When Pd3V2O8 in R-3m is calculated with r2SCAN+U, the volume is 13.3 Å³/atom. We ran r²SCAN on tetragonal NaCu2GeTe4 in I-42m, tetragonal and found that its volume is 29.3 Å³/atom. When cubic MnPdF6 in Fm-3m, cubic is calculated with HSE, the volume is 15.4 Å³/atom. We ran r2SCAN+U on Ba2MnF6 in I4/mmm and found that its volume is 15.8 Å³/atom. We ran r²SCAN on triclinic Na5CoO4F2 in P-1, triclinic and found that its volume is 12.9 Å³/atom. We ran GGA-PBEsol on hexagonal Re7B3 in P63mc, hexagonal and found that its volume is 11.8 Å³/atom. When hexagonal LiVCl3 in P6322, hexagonal is calculated with PBE+U, the volume is 21.1 Å³/atom. We ran r²SCAN on rhombohedral Y2Ni6Zn11 in R-3m, rhombohedral and found that its volume is 14.1 Å³/atom.